First-principles data

We ran RPBE on r2SCAN geometries on the B primary knock-on atom (PKA) in boron nitride (hexagonal BN structure, bonded to 3 N, 192-atom cell at 0 K, at r2SCAN+rVV10's lattice, kicked about 3° off [10-10], 59° from pointing at a bonded neighbour, on a line that passes 0.1 Å from the N atom 2.9 Å ahead, one trajectory after a recoil of 67.5 eV) (remark: not checked against measurements) and found that its excess energy of the relaxed damaged cell over the undamaged cell is 8.90 eV.